Simulation summary

We ran r2SCAN+rVV10 shifted to the HSE06 gap on AlGePo in R-3m and found that its ordinary-ray index of refraction at a wavelength of 589 nm is 3.69 and its c-axis refractive index at 589 nm is 3.55. We ran r2SCAN shifted to the HSE06 gap on PtSi3As2 in P1 and found that its refractive index (589 nm, 43° from c) is 4.86, its n(589 nm) at 27° from the a axis is 4.95 and its refractive index n at 29° from [010] (λ = 589 nm) is 5.31.